First-principles data

r²SCAN-L run on Mo₄ReS₆Te₄ [R3m], under an applied pressure of 1 GPa finished: density of states within about 0.4 eV of the Fermi energy = 0.293 states/eV per atom
rev-vdW-DF2 run on Ba₅Ga₅Sn [P6̄m2], +2.4% (0001) biaxial strain finished: density of states within about 0.4 eV of the Fermi energy = 0.435 states/eV per atom
r²SCAN run on UPt₂In [I4/mmm], +3% equibiaxial strain in (001), other strain components zero finished: density of states within about 0.4 eV of the Fermi energy = 0.936 states/eV per atom, maximum local spin moment = 2.296 Bohr magnetons, strain energy = 30.57 meV atom⁻¹, mean biaxial stress (tension positive) = 7.657 GPa
r²SCAN run on Co₆Mg₃Al₂Si [Immm] finished: density of states within about 0.4 eV of the Fermi energy = 0.417 states/eV per atom
r²SCAN run on ordered Nb₀.₅Ta₀.₅S₁.₇₅Te₀.₂₅ [Pm] finished: density of states within about 0.4 eV of the Fermi energy = 0.598 states/eV per atom
r²SCAN run on ordered HfTa₀.₅Nb₀.₅S₄ [P3m1] finished: density of states within about 0.4 eV of the Fermi energy = 0.338 states/eV per atom
PBEsol run on Y₆Co₄AgAu [I4/mmm] finished: density of states within about 0.4 eV of the Fermi energy = 0.670 states/eV per atom, electron spin polarization in an energy window around EF = -3.99 %, VRH shear modulus G = 37.41 GPa, VRH-averaged elastic modulus E = 98.69 GPa, c11 = 133.5 GPa, c12 = 68.48 GPa
rev-vdW-DF2 run on ordered SnS₁.₂₅Se₀.₅Te₀.₂₅ [P3m1] finished: density of states within about 0.4 eV of the Fermi energy = 0.189 states/eV per atom
GFN1-xTB (tight binding) run on ZnTi₂O₄ [Fd3̄m], +2% equibiaxial strain in (111), other strain components zero finished: density of states within about 0.4 eV of the Fermi energy = 1.355 states/eV per atom, strain energy = 5.107 meV atom⁻¹, mean biaxial stress (tension positive) = 3.469 GPa
SOGGA run on Sn5Se5S [Cm] finished: density of states within about 0.4 eV of the Fermi energy = 0.383 states/eV per atom
PBEsol run on FeZn₆ [Fm3̄m], non-spin-polarized finished: density of states within about 0.4 eV of the Fermi energy = 0.449 states/eV per atom, energy relative to the ferromagnetically initialized state = 65.60 meV per Fe atom
HSE06 run on TiCo₆Ge₆ [P6/mmm], uniaxially strained by -1.5% along [0001] finished: density of states within about 0.4 eV of the Fermi energy = 0.241 states/eV per atom
r²SCAN run on NiIrGe₂ [P2₁/c], -0.75% (001) biaxial strain finished: density of states within about 0.4 eV of the Fermi energy = 0.304 states/eV per atom, strain energy = 1.257 meV atom⁻¹, mean biaxial stress (tension positive) = -1.842 GPa
optB88-vdW run on Rh₃PO₇ [R3m] (remark: doubtful: the average over energy may be far from the value at the Fermi level itself, and can even change the other way) finished: density of states within about 0.4 eV of the Fermi energy = 0.510 states/eV per atom
optB86b-vdW run on Mo₂CrRuN₄ [P3̄m1], P3̄m1 configuration, 9% heteroatomic pairs finished: density of states within about 0.4 eV of the Fermi energy = 0.710 states/eV per atom
HSE06+D3(BJ) run on ordered TiSe₁.₅Te₀.₅ [P6̄m2], uniaxially strained by -2.4% along [0001] finished: density of states within about 0.4 eV of the Fermi energy = 0.276 states/eV per atom